1. clean (110) surface of RuAl, surface Ru atom (bonded to 6 Al and 4 Ru, and to C of the adsorbate; 0.1 Å above the adsorbate-free surface's top heavy atom; one of 2 alike) beside reacted ZnMe2 (split into CH3Zn (on Ru) and CH3 (on Al and Ru)), surface concentration Γ = 1.00 nm⁻²: r2SCAN ΔSCF on r2SCAN+rVV10 geometries (remark: its lab check passed, but had no case like this; its calibration, in a metal, may not carry over; other products may be lower) Ru 3d5/2 core-level binding energy relative to E_F (calibrated against one experimental peak) 278.77 eV
2. adsorbate-free Ru(0001), surface Ru atom (bonded to 9 Ru, and to N of the adsorbate; level with the adsorbate-free surface's top heavy atom; one of 2 alike) beside the adsorbed product of the step Ta(NMe2)5 → Ta(NMe2)4* + NMe2*, surface concentration Γ = 0.99 nm⁻²: r2SCAN ΔSCF on r2SCAN+rVV10 geometries (remark: its lab check passed, but had no case like this; the product may have lower forms) Ru 3d5/2 core-level binding energy relative to E_F (calibrated against one experimental peak) 279.81 eV, ruthenium 3d5/2 core-electron binding energy shift (ΔCEBE) from the same level in the substrate -0.18 eV, initial-state part of BE(Ru 3d5/2) − BE(substrate Ru 3d5/2) -0.14 eV, final-state (screening) contribution to the Ru 3d5/2 binding energy shift from the substrate line -0.04 eV